r²SCAN run on amorphous InGaO_x (In/Ga = 1/5), Ga atom (bonded to 4 O; 2.33 Å from the defect) at interstitial H (charge -1; as a hydroxyl; nearest metals Ga at 2.2 Å, Ga at 2.3 Å, Ga at 2.3 Å, Ga at 2.6 Å and Ga at 2.7 Å) (remark: not checked against measurements; a learned potential made the glass; metals trap two of the electrons, and in HSE06 such forms are almost never as stable as charge +1; includes a lasting rearrangement of the glass; without the cell's charged background, about 0.2 eV higher per unit of positive charge; with the core hole its sign may differ) finished: initial-state chemical shift of the Ga 1s binding energy from its mean in the defect-free film = -0.37 eV, initial-state gallium 1s core-electron binding energy minus that of the same atom without the defect = 0.09 eV
LAK with a full core hole on r²SCAN geometries run on amorphous In-Zn oxide (In:Zn = 5:1), O atom (of a hydroxyl; neighbours In at 2.26 Å (which has 6 O), In at 2.30 Å (5 O), In at 2.33 Å (6 O); H at 1.007 Å; 1.01 Å from the defect) at interstitial H (charge +1; as a hydroxyl; nearest metals In at 2.6 Å, In at 2.7 Å, In at 2.8 Å, In at 2.9 Å and In at 3.0 Å), 1 eV broadening, energy scale calibrated to ZnO's measured peak (remark: such values missed their lab check; a learned potential made the glass) finished: O K-edge onset energy (σ = 0.25 Mb) = 532.78 eV, absorption-weighted mean photon energy ⟨E⟩ at the O K edge from 528 to 548 eV = 539.25 eV, position of the 1st of 3 absorption peaks at the O K edge = 534.4 eV, position of the 2nd of 3 oxygen K-edge absorption peaks = 539.0 eV, O K-edge absorption peak energy (3rd of 3 peaks) = 545.2 eV
HSE06 on r²SCAN geometries run on ZnO [P63mc], WZ phase, relaxed shear along [1-100] on (0001), constant P = −2 GPa, τ and γ referenced to the hydrostatic state (remark: on a coarse k-mesh that may miss the band edges) finished: E_g at the highest stress reached with r2SCAN = 2.16 eV
PBEsol on r²SCAN geometries run on an extra Ge atom in amorphous Ti47N33O20, relaxed from the largest voids, mean over sites (remark: not checked against measurements; a learned potential made the glass) finished: solution energy with respect to elemental bulk Ge = 1.19 eV
PBEsol + Landauer transport run on Cu at the Σ3(111)[1-10] coherent twin boundary in fcc Al, substitutional at Al site, 2.89 solute atoms/nm² (remark: the same calculation in r2SCAN missed its lab check on pure metals' clean boundaries; the solute hardly binds there; the solute's site lies off the boundary plane; the functionals differ widely on the added resistance; may not be converged) finished: excess specific resistance relative to the clean boundary = 0.002 fΩ m², resistance-area product = 0.133 fΩ m², mean electron reflectivity = 16.4 %, Landauer G/A = 1.231 ×10¹⁵ S/m²
optB88-vdW//rev-vdW-DF2 run on elementary step Mo(CH2CHCHCH2)3* → Mo(CH2CHCHCH2)2* + CH2CHCHCH2* on Mo(110) in the presence of 1.7 preadsorbed CH2CHCHCH2 per nm², periodic surface cell of 1.75 square nanometres (remark: the same calculation in rev-vdW-DF2 missed its lab check on clean surfaces' barriers; the barrier may be far too high, as the path may not begin at the reactant's lowest pose; a lower path, on which other bonds change too, may exist; only an estimate, as no saddle converged) finished: activation energy from the adsorbed reactant = 2.40 eV
rev-vdW-DF2 + harmonic transition-state theory run on inward diffusion of N at the C49-TiSi2(021) surface terminated by Si, axes a < c < b, the most weakly bound atom of an adsorbed layer of 4.9 N atoms/nm² (4 per cell), with the others left on the surface, from its most stable site up to 2.37 Å deep to that 2.37 to 4.73 Å deep (remark: not checked against measurements; the real surface would probably be partly covered by its own adatoms) finished: log₁₀[k(200 °C)/s⁻¹] = -15.4, log₁₀[k(300 °C)/s⁻¹] = -10.4, log₁₀[k(400 °C)/s⁻¹] = -7.0
r²SCAN+rVV10 run on α-cristobalite SiO2(101) in reconstructed form, with surface NH2, after F substitution of 4.9 NH2 per nm², reaction NH2(surface) + HF(g) → F(surface) + NH3(g), in-plane supercell area: 1.63 nm2 (remark: not checked against measurements; a rebuilt layer, which a real surface needn't reach; the surface is metastable, as it has a lower form) finished: ΔE_r averaged over coverage from 0 to this value = -0.82 eV, coverage-averaged reaction energy, 3.7 nm⁻² → this coverage = -0.77 eV
PBEsol ΔSCF on HSE06 geometries run on Al2SiO5 on (0001) GaN, O atom (bonded to 1 Si at 1.56 Å and 1 Al at 1.73 Å with an angle of 163°; 3.3 Å from the defect's centre; 2.7 Å into the amorphous Al2SiO5 from the interface at the Ga face (0001) of GaN) at a Ga dangling bond (backed by three N) with added F (charge 0; 0.2 Å into the GaN from the interface at the Ga face (0001) of GaN) in a stack (remark: atoms' shifts narrowly missed their lab check; one small model of the interface) finished: ΔE_B(O 1s) relative to the same atom in the defect-free system = -0.23 eV, initial-state contribution to the O 1s core-level shift relative to the same atom without the defect = -0.29 eV, final-state term of ΔE_B(O 1s) relative to the same atom in the defect-free model = 0.06 eV
DD-PBE0 on HSE06 geometries run on HfO2 [Pca21], N-on-O substitution neighboring a N-on-O substitution, charge +3, spin 1/2, on the O site with 3 Hf at a mean 2.10 Å and the O site with 4 Hf at a mean 2.18 Å, about C1 symmetry, nucleus: Hf with 5 O at 1.96 to 2.16 Å and 2 N at 2.24 to 2.40 Å, 2.4 Å from the atom with the most spin (remark: the electron may be partly the host's own; the isotropic part lacks core polarization) finished: ¹⁷⁷Hf Fermi contact hyperfine interaction = -17.7 MHz, axial part (A∥ − A_iso)/2 of the ¹⁷⁷Hf hyperfine tensor = 7.07 MHz
RPBE on r²SCAN geometries run on TiC [Fm-3m], Ga-on-Ti substitution, chemical potentials bounded by the elemental phases or spontaneous vacancy formation, competing compounds not considered (remark: not checked against measurements) finished: solution energy of Ga under Ti-rich conditions, relative to bulk Ga = 4.18 eV, solution energy of Ga under C-rich conditions, relative to bulk Ga = 3.68 eV
r²SCAN molecular dynamics run on bare GaN(10-10) surface, recoil ejection of N from the surface, single trajectory, topmost N bonded to 3 Ga atoms of the slab and given 8.135 eV of kinetic energy along the outward normal, 0.99 nm² supercell, T = 0 K finished: atomic-sphere magnetic moment of the N at t = 68.63 fs = 1.84 μ_B, atomic-sphere magnetic moment of the N at t = 87.64 fs = 1.89 μ_B
ωB97M-V//r²SCAN+rVV10 run on clean amorphous Al2O3 with adsorbed BCl3, coverage 0.90 per nm², reacted: split into BCl2 (on Al and O) and Cl (on Al), 1 B-Cl bond opened (remark: not checked against measurements; one small patch, and a learned potential made the glass; other products may be lower) finished: reactive adsorption energy from the gas (negative if exothermic) = -3.29 eV
rev-vdW-DF2 on r²SCAN+rVV10 geometries run on amorphous phase of GeSe2, reaction Se-Se + CH3OH → Se-OCH3 + H-Se of one molecule with one Se-Se bond, lowest located in a site search for this bond type (remark: the same calculation in r2SCAN+rVV10 missed its lab check on reaction energies; a learned potential made the glass) finished: reaction energy relative to the gas-phase molecule and the pristine glass (negative = exothermic) = 0.68 eV
r²SCAN ΔSCF on r²SCAN+rVV10 geometries run on pristine (101) facet of anatase TiO2, O atom (bonded to H and C; donating an H bond to O) of intact adsorbed hexafluoroacetylacetone (enol), at a coverage of 0.86/nm² (remark: not checked against measurements; at best metastable, as a reacted form is lower) finished: O 1s CLS relative to the O bonded to H and C in gas-phase hexafluoroacetylacetone (Hhfac) = -2.13 eV, initial-state part of the O 1s shift (relative to O bonded to H and C in gaseous Hhfac) = -1.17 eV, final-state (screening) part of the O 1s shift (relative to O bonded to H and C in gaseous Hhfac) = -0.96 eV
r²SCAN run on amorphous InGaO_x (In/Ga = 1/1), O atom (bonded to 3 In and 1 Ga; 3.52 Å from the defect) at interstitial H (charge -1; as H on metal; nearest metals Ga at 1.5 Å, In at 2.0 Å, In at 2.8 Å, Ga at 3.1 Å and In at 3.5 Å) (remark: such values missed their lab check; a learned potential made the glass; usually not the lowest form at this charge; the sign means little, as η is near 1) finished: ¹⁷O quadrupolar coupling constant C_Q = 2.38 MHz, electric-field-gradient (EFG) asymmetry η = 0.91
r²SCAN run on amorphous In-Ga-Zn-O (In:Ga:Zn = 3:2:1), In atom (bonded to 4 O and 1 H; to 5 O without the defect; 1.99 Å from the defect) at interstitial H (charge -1; as H on metal; nearest metals Zn at 1.7 Å, In at 2.0 Å, Ga at 3.0 Å, In at 3.3 Å and Zn at 3.4 Å) (remark: such values missed their lab check, which had only other elements; a learned potential made the glass; usually not the lowest form at this charge; includes a lasting rearrangement of the glass) finished: indium-115 quadrupolar coupling C_Q = 217 MHz, electric-field-gradient (EFG) asymmetry η = 0.36
RPBE run on Co hopping along the Cu/TiN coincidence interface (Cu(111) ∥ TiN(111), N-terminated), 4:3 lattice match, 30° rotation, strains of -2.4% and -2.4% in TiN (remark: the same calculation in r2SCAN missed its lab check; an idealized interface) finished: E_a along [-101], with any defect formation energy included = 0.98 eV, E_a along [1-21], with any defect formation energy included = 0.98 eV, minimum activation energy over directions, referenced to bulk diffusion = -0.86 eV, difference between grain-boundary and bulk activation energies plus segregation energy (lowest-barrier direction) = -1.17 eV
r²SCAN run on OsAl [Pm-3m], Pt diffusion via vacancies, replacing aluminum, with an aluminum-site vacancy as its partner (remark: not checked against measurements; a lower, disordered structure isn't counted; in the lowest pair an atom of Os has filled the Al vacancy and left its own site empty) finished: solute–vacancy binding enthalpy at 0 K (positive when the pair is bound) = 0.66 eV
GGA-PBEsol run on amorphous InGaZnO4 surface carrying 6.9 × 10¹⁴ OH/cm², band of the Si-O stretch of O bonded to Ga and Si (mixed with the Ga-O stretch of O bonded to Ga and Si; one mode per cell) at the reacting site before the step O-H* + O-SiH2(NHtBu)* → (O)2SiH2* + tBuNH2 (earlier: SiH2(NHtBu)2 binds at O-H and loses NHtBu as tBuNH2), slab model with a cell area of 1.2 nm² (remark: not checked against measurements; one small patch, and a learned potential made the glass; rough, from few k-points) finished: IR intensity per cell summed over both in-plane directions = 470 km/mol
r²SCAN run on 4H-SiC, Si-on-C antisite neighboring a S-on-C substitution, 4H polytype, charge +2, C1 symmetry, atom: the defect's Si, with 4 Si as neighbours finished: largest eigenvalue of the on-site force-constant matrix (all other atoms held fixed) = 30.7 eV/Å², on-site IFC (intermediate axis, other atoms fixed) = 29.0 eV/Å², on-site IFC (softest axis, other atoms fixed) = 24.2 eV/Å²
r²SCAN run on Ru solute at the Σ9(114)[1-10] STGB in fcc Ir, one impurity atom per 1.25 nm² (remark: this method missed its lab check) finished: E_seg at the most favorable segregation site, relative to a substitutional site in bulk Ir (negative if bound) = 0.00 eV
LAK on r²SCAN geometries run on amorphous InZnO_x (In/Zn = 1/5), Zn atom (with a share of the trapped electrons; neighbours O at 1.95 and 1.97 Å; nearest metal Zn at 2.36 Å; 2.09 Å from the defect) at an O vacancy (charge 0; the missing O was bonded to 1 In and 3 Zn; nearest metals Zn at 1.6 Å, Zn at 2.1 Å, Zn at 2.3 Å, In at 2.6 Å and Zn at 3.3 Å) (remark: such values missed their lab check; a learned potential made the glass) finished: ⁶⁷Zn quadrupolar coupling constant C_Q = 43.4 MHz, electric-field-gradient (EFG) asymmetry η = 0.26
GGA-PBEsol run on RuAl [Pm-3m], antisite disorder, long-range order parameter S = 0.51 (S = 1 fully ordered, S = 0 fully random), ferromagnetic starting moments (remark: relaxed without spin) finished: average local moment magnitude = 0.01 μ_B, largest absolute magnetic moment on any atom = 1.07 μ_B
r²SCAN run on antipolar Pbca phase of Hf0.5Zr0.5O2 with Sr and W substituted on 3.12% and 3.12% of the cation sites, respectively, relaxed lattice parameters and positions (zero stress), one Hf15Zr15SrWO64 SQS, no configurational averaging (remark: not checked against measurements) finished: calculated E_gap (counting any defect levels) = 2.8 eV
r²SCAN+rVV10 run on TaCl5 adsorbed on bare θ-TaN(0001), ending in Ta, coverage 1.12 per nm², intact (remark: partly dissociated, with a bond stretched by over 18%; the surface is metastable, as it has a lower form; at best metastable, as a reacted form is lower in r2SCAN+rVV10) finished: Bader charge on the adsorbate (net, positive for electron loss) = -1.78 e, ΔΦ = 0.00 eV
HSE06 at r²SCAN's lattice run on AlN, S-on-N substitution neighboring a B-on-Al substitution, charge -1, Cs symmetry, atom: the defect's B, with 3 N and 2 Al as neighbours finished: highest local vibrational mode (LVM) frequency with only this atom allowed to move (72-site supercell, single-k-point sampling) = 691 cm^-1
harmonic transition-state theory on rev-vdW-DF2 run on reaction Al(N(CH3)2)(EtCp)* → Al(N(CH3)2)* + (EtCp)* on Al-terminated NiAl(100) (remark: this method missed its lab check on barriers; the barrier may be far too high, as the top wasn't joined to the reactant; no saddle, as the path falls straight to the products) finished: log10 of the reverse rate constant in s⁻¹ at 300 °C, per site at unit coverages = 2.0
binary-encounter-Bethe (BEB) theory on G0W0 levels//ωB97X-D3(BJ) run on gaseous SiFCl2I, name: dichlorofluoroiodosilane (remark: not checked against measurements) finished: rate coefficient for ionization by electron impact (Maxwell–Boltzmann distribution, k_BT_e = 2 eV) = 3.2e-16 m³/s, rate coefficient for ionization by electron impact (Maxwell–Boltzmann distribution, k_BT_e = 3 eV) = 2.9e-15 m³/s, rate coefficient for ionization by electron impact (Maxwell–Boltzmann distribution, k_BT_e = 5 eV) = 2e-14 m³/s, rate coefficient for ionization by electron impact (Maxwell–Boltzmann distribution, k_BT_e = 10 eV) = 1.1e-13 m³/s
r²SCAN-D4//ωB97X-D3(BJ) run on gas-phase metathesis (MeCp)PtMe₃ + TiCl4 → (MeCp)PtMe₂Cl + Ti(CH3)Cl3 (remark: not checked against measurements) finished: enthalpy of reaction at 298 K = 86.9 kJ/mol
r²SCAN+rVV10 on rescaled rev-vdW-DF2 geometries run on niobium replacing one host atom in the outermost plane of the ruthenium (10-11) surface (remark: the same calculation in rev-vdW-DF2 missed its lab check on pure metals) finished: E_f(Nb_Ru) with respect to solid Nb and Ru = -1.04 eV, impurity segregation energy, E(this site) − E(same site type 4.4 Å deep) = -0.40 eV
HSE06 on r²SCAN geometries run on amorphous In-Ga-Zn-O (In:Ga:Zn = 1:1:4), In atom (bonded to 5 O; 3.45 Å from the defect) at interstitial H (charge -1; as H on metal; nearest metals Zn at 1.8 Å, Ga at 1.8 Å, Zn at 2.2 Å, Zn at 2.5 Å and Zn at 2.7 Å) (remark: such values missed their lab check, which had only other elements; a learned potential made the glass; usually not the lowest form at this charge) finished: indium-115 quadrupolar coupling C_Q = 292 MHz